Compound; Case; Method; Remark; ΔG° at 25 °C [kJ/mol]
aqueous conversion of [NbOCl2(OH)2(H2O)]⁻ (distorted octahedral, singlet) to [NbOCl2(OH)2]⁻ (square pyramidal, singlet); mass-balanced with liquid-phase water; r²SCAN-D4/SMD//B3LYP-D4 with no outer waters; not checked against measurements; 8.3
aqueous conversion of [WO2(C3H3O4)(OH)(H2O)] (octahedral, singlet, ligand bound by 2 carboxyl O, protonated at carboxyl O) to [WO(C3H3O4)(OH)3(H2O)] (octahedral, singlet, ligand bound by 1 carboxyl O, protonated at carboxyl O); "balanced by liquid water; ligand, in any protonation state: malonate"; ωB97M-V/SMD//B3LYP-D4 with 12 explicit outer waters and a learned potential's vibrations; "not checked against measurements; unsure by about 10 kJ/mol"; 13.0
aqueous conversion of [Y(C6H4O2)(H2O)7]⁺ (capped square antiprismatic, singlet, ligand bound by 2 phenolic O) to [Y(C6H4O2)(H2O)6]⁺ (dodecahedral, singlet, ligand bound by 2 phenolic O); "balanced by liquid water; ligand, in any protonation state: catecholate"; r²SCAN-D4/SMD//B3LYP-D4 with no outer waters; not checked against measurements; -17.1
aqueous conversion of [Sr(C2H6O7P2)(H2O)5] (square antiprismatic, singlet, ligand bound by 1 alcohol OH and 2 phosphoryl O, protonated at coordinated alcohol O and phosphoryl O ×2) to [Sr(C2H6O7P2)(H2O)6] (dodecahedral, singlet, ligand bound by 1 alcohol OH and 1 phosphoryl O, protonated at coordinated alcohol O and phosphoryl O ×2); "balanced by liquid water; ligand, in any protonation state: 1-hydroxyethane-1,1-diphosphonate"; ωB97M-V/SMD//B3LYP-D4 with no outer waters; not checked against measurements; 21.3
aqueous conversion of [Hf(NH2O)(OH)(H2O)5]²⁺ (dodecahedral, singlet, ligand bound by 1 O on N and 1 amine N) to [Hf(NH2OH)(OH)2(H2O)4]²⁺ (pentagonal bipyramidal, singlet, ligand bound by 1 O on N, protonated at amine N); "balanced by liquid water; ligand, in any protonation state: hydroxylamine"; ωB97M-V/SMD//B3LYP-D4 with 12 explicit outer waters and a learned potential's vibrations; "not checked against measurements; unsure by about 10 kJ/mol"; 3.0
aqueous conversion of [Ce(C6H4O2)(H2O)7]⁺ (tricapped trigonal prismatic, doublet, ligand bound by 2 phenolic O) to [Ce(C6H4O2)(H2O)7]⁺ (dodecahedral, doublet, ligand bound by 1 phenolic O); ligand, in any protonation state: catecholate; LC-ωPBE-D3(BJ)/SMD//B3LYP-D4 with no outer waters; not checked against measurements; 15.6
the aqueous conversion of [Zn(C2H7NO)(H2O)4]²⁺ (octahedral, singlet, ligand bound by 1 alcohol OH and 1 amine N, protonated at coordinated alcohol O) to [Zn(C2H7NO)(H2O)5]²⁺ (octahedral, singlet, ligand bound by 1 amine N, protonated at alcohol O); "balanced by liquid water; ligand, in any protonation state: ethanolamine"; r²SCAN-D4/SMD//B3LYP-D4 with no outer waters; not checked against measurements; 16.6
aqueous conversion of [Pt(C2H7NO)(H2O)2]²⁺ (square planar, singlet, ligand bound by 1 alcohol OH and 1 amine N, protonated at coordinated alcohol O) to [Pt(C2H7NO)(H2O)3]²⁺ (square planar, singlet, ligand bound by 1 amine N, protonated at alcohol O); "balanced by liquid water; ligand, in any protonation state: ethanolamine"; LC-ωPBE-D3(BJ)/SMD//B3LYP-D4 with no outer waters; not checked against measurements; 10.7
aqueous conversion of [Ru(OH)4(H2O)2]⁻ (octahedral, doublet) to [Ru(OH)4]⁻ (square planar, quartet); mass-balanced with liquid-phase water; ωB97M-V/SMD//B3LYP-D4 with no outer waters; not checked against measurements; -3.0
aqueous conversion of [Co(C2H4NO2)(OH)(H2O)3] (octahedral, quartet, ligand bound by 1 amine N and 1 carboxyl O) to [Co(C2H4NO2)(OH)(H2O)2] (trigonal bipyramidal, quartet, ligand bound by 1 amine N and 1 carboxyl O); "balanced by liquid water; ligand, in any protonation state: glycinate"; ωB97M-V/SMD//B3LYP-D4 with no outer waters; not checked against measurements; 0.7
aqueous conversion of [B(C2O4)(OH)(H2O)] (tetrahedral, singlet, ligand bound by 2 carboxyl O) to [B(C2HO4)(OH)2(H2O)] (tetrahedral, singlet, ligand bound by 1 carboxyl O, protonated at carboxyl O); "balanced by liquid water; ligand, in any protonation state: oxalate"; LC-ωPBE-D3(BJ)/SMD//B3LYP-D4 with no outer waters; not checked against measurements; 38.4
aqueous conversion of [Cu(C7H5O2)(H2O)] (linear, singlet, ligand bound by 1 carboxyl O) to [Cu(C7H5O2)(H2O)3] (tetrahedral, singlet, ligand bound by 1 carboxyl O); "balanced by liquid water; ligand, in any protonation state: benzoate"; ωB97M-V/SMD//B3LYP-D4 with 12 explicit outer waters and a learned potential's vibrations; "not checked against measurements; unsure by about 10 kJ/mol"; 4.0
aqueous conversion of [Ni(C3H5O3)(H2O)4]⁺ (octahedral, triplet, ligand bound by 1 alcohol OH and 1 carboxyl O, protonated at coordinated alcohol O) to [Ni(C3H5O3)(H2O)5]⁺ (octahedral, triplet, ligand bound by 1 carboxyl O, protonated at alcohol O); "balanced by liquid water; ligand, in any protonation state: L-lactate"; ωB97M-V/SMD//B3LYP-D4 with no outer waters; not checked against measurements; 8.7
aqueous conversion of [RuO(HO2)(O2)(OH)(H2O)] (trigonal bipyramidal, triplet, ligand bound by 2 O, protonated at O) to [RuO(HO2)2(OH)2] (trigonal bipyramidal, singlet, ligand bound by 2 O, protonated at O ×2); "balanced by liquid water; ligand, in any protonation state: peroxide"; LC-ωPBE-D3(BJ)/SMD//B3LYP-D4 with no outer waters; "not checked against measurements; a ligand is largely a radical, so the oxidation state is only formal"; 43.6
aqueous conversion of [SbF2(OH)3]²⁻ (roughly square pyramidal, singlet) to [SbOF2(OH)]²⁻ (seesaw, singlet); mass-balanced with liquid-phase water; r²SCAN-D4/SMD//B3LYP-D4 with no outer waters; not checked against measurements; 19.1
aqueous conversion of [Ni(NO2)(H2O)4]⁺ (distorted octahedral, triplet, ligand bound by 2 O) to [Ni(NO2)(H2O)5]⁺ (octahedral, triplet, ligand bound by 1 N); "balanced by liquid water; ligand, in any protonation state: nitrite"; LC-ωPBE-D3(BJ)/SMD//B3LYP-D4 with no outer waters; not checked against measurements; 0.1
the aqueous conversion of [Ti(C4H5O4)(OH)3(H2O)] (distorted octahedral, singlet, ligand bound by 2 carboxyl O, protonated at carboxyl O) to [Ti(C4H5O4)(OH)3(H2O)2] (octahedral, singlet, ligand bound by 1 carboxyl O, protonated at carboxyl O); "balanced by liquid water; ligand, in any protonation state: succinate"; ωB97M-V/SMD//B3LYP-D4 with no outer waters; not checked against measurements; 2.2
aqueous conversion of [TiO(C2H3O2)(OH)3(H2O)]²⁻ (distorted octahedral, singlet, ligand bound by 1 carboxyl O) to [Ti(C2H3O2)(OH)5]²⁻ (octahedral, singlet, ligand bound by 1 carboxyl O); "balanced by liquid water; ligand, in any protonation state: acetate"; PBE0-D3(BJ)/SMD//B3LYP-D4 with no outer waters; not checked against measurements; 5.4
the aqueous conversion of [Fe(C5HF6O2)(H2O)4]²⁺ (octahedral, sextet, ligand bound by 2 carbonyl O) to [Fe(C5HF6O2)(H2O)5]²⁺ (octahedral, sextet, ligand bound by 1 carbonyl O); "balanced by liquid water; ligand, in any protonation state: hexafluoroacetylacetonate"; ωB97M-V/SMD//B3LYP-D4 with no outer waters; not checked against measurements; 26.9
the aqueous conversion of [Hf(HO2)(OH)(H2O)5]²⁺ (distorted dodecahedral, singlet, ligand bound by 1 O and 1 OH, protonated at coordinated O) to [Hf(O2)(H2O)5]²⁺ (pentagonal bipyramidal, singlet, ligand bound by 2 O); "balanced by liquid water; ligand, in any protonation state: peroxide"; r²SCAN-D4/SMD//B3LYP-D4 with no outer waters; not checked against measurements; 3.9
aqueous conversion of [Cu(OH)(H2O)5]⁺ (octahedral, doublet) to [Cu(OH)(H2O)3]⁺ (square planar, doublet); mass-balanced with liquid-phase water; LC-ωPBE-D3(BJ)/SMD//B3LYP-D4 with no outer waters; not checked against measurements; 2.7
the aqueous conversion of [Ti(C3H4O3)(OH)2(H2O)2] (distorted octahedral, singlet, ligand bound by 1 alcohol O and 1 carboxyl O) to [Ti(C3H5O3)(OH)3] (trigonal bipyramidal, singlet, ligand bound by 1 alcohol OH and 1 carboxyl O, protonated at coordinated alcohol O); "balanced by liquid water; ligand, in any protonation state: L-lactate"; ωB97M-V/SMD//B3LYP-D4 with no outer waters; not checked against measurements; 9.5
aqueous conversion of [MoO2(C2H2O4)(C2O4)(OH)]⁻ (distorted octahedral, singlet, ligand bound by 3 carboxyl O, protonated at carboxyl O ×2) to [MoO2(C2HO4)(C2O4)(H2O)]⁻ (octahedral, singlet, ligand bound by 3 carboxyl O, protonated at carboxyl O); "balanced by liquid water; ligand, in any protonation state: oxalate"; r²SCAN-D4/SMD//B3LYP-D4 with no outer waters; not checked against measurements; 6.1
the aqueous conversion of [RuO2F2(H2O)] (trigonal bipyramidal, triplet) to [RuOF2(OH)2] (trigonal bipyramidal, singlet); balanced by liquid water; LC-ωPBE-D3(BJ)/SMD//B3LYP-D4 with no outer waters; not checked against measurements; 18.2